DFT results

crystal	symmetry	case	method	remark	result
VMnCoPt	Pmmm	-	BLYP	doubtful	volume 14 Å³ per atom
La$_{8}$O$_{8}$STe$_{3}$	P4/mmm	-	MACE-MPA-0 (machine-learned potential)	-	volume 22 Å³ per atom
B8 AlAs	-	(0001) plane strained biaxially by -2%	CHGNet 0.3.0 (machine-learned potential)	-	energy relative to the unstrained cell 4.968 meV/atom; mean in-plane stress, positive in tension -1.768 GPa
Bi$_{2}$Sb$_{2}$Sc$_{2}$Te$_{9}$	Cm	pressurized to 2 GPa	r²SCAN+D3(BJ)	-	longest distance from Sc to its first shell of neighbours 2.990 Å; change in volume -5.567 %